DFT results

compound	symmetry	method	remark	energy relative to the composition-weighted average of HfTiO and HfZrO in their P2/m forms [meV per atom]
Hf₂ZrTiO₂	C2/m	vdW-DF-cx	doubtful: it includes the strain energy of another functional's geometry	26.87